InGaZnO$_4$ (amorphous, quench rate = 3 K/ps), Zn atom (bonded to 4 O; 2.77 Å from the defect) at an O vacancy (charge +2; the missing O was bonded to 1 In and 2 Ga; nearest metals Ga at 2.4 Å, Zn at 2.7 Å, Ga at 2.7 Å, In at 2.8 Å and Zn at 2.8 Å); r²SCAN (remark: not checked against measurements; a learned potential made the glass; without the cell's charged background, about 0.2 eV higher per unit of positive charge; with the core hole its sign may differ); Zn 1s binding energy shift without final-state effects, relative to the Zn average in the defect-free film: 0.33 eV; change in the atom's initial-state Zn 1s binding energy on introducing the defect: -0.04 eV